First-principles data

RbAgH2Cl4 [I222], in the RbAgH2Br4 lattice by mTASK -> calculated smallest direct gap 5.642 eV